DFT results

PBEsol on HSE06 geometries predicts that Na replacing Mg complexed with N replacing O in rock-salt MgO (charge -1, spin 1/2, about C4v symmetry, nucleus: Mg with 5 O at 2.05 to 2.11 Å and 1 N at 2.10 Å, 2.1 Å from the atom with the most spin) (remark: the isotropic part lacks core polarization) has a ²⁵Mg isotropic hyperfine coupling constant of -10.5 MHz and a ²⁵Mg axial hyperfine parameter b (A∥ = a + 2b) of -2.35 MHz.